DFT results

## initially clean Si(111)-(2×2) adatom–rest-atom surface after adsorption of 10.4 Br atoms per nm², lateral cell area of 1.53 nm²
r2SCAN+rVV10 results
remark: a rebuilt layer, which a real surface needn't reach
average Bader charge on added Br atoms coordinated to 1 Si: -0.67 e
mean Br-Si bond length for added bromine bonded to 1 Si: 2.224 Å

## H-adsorbed Au(100) (θ = 8.9 H/nm², initially adsorbate-free surface), lateral cell area of 1.34 nm²
r2SCAN+rVV10 results
average Bader charge on added H atoms coordinated to 2 Au: -0.06 e
mean H-Au bond length for added hydrogen bonded to 2 Au: 1.766 Å

## initially bare amorphous Al2O3 slab with 2.7 O/nm² removed and 2 Br added in place of each, lateral cell area of 1.11 nm²
r2SCAN+rVV10 results
remark: a rebuilt layer, which a real surface needn't reach; one patch of a glass that a learned potential made
average Bader charge on added Br atoms coordinated to 1 Al: -0.79 e
mean Br-Al bond length for added bromine bonded to 1 Al: 2.276 Å

## reconstructed hydroxylated tetragonal SrTiO3(001) with SrO termination, μ2-OH bridging two Sr plus lattice OH, after substitution of 1.7 OH/nm² by Cl, lateral cell area of 1.21 nm²
r2SCAN+rVV10 results
average Bader charge on added Cl atoms coordinated to 2 Sr: -0.81 e
mean Cl-Sr bond length for added chlorine bonded to 2 Sr: 2.965 Å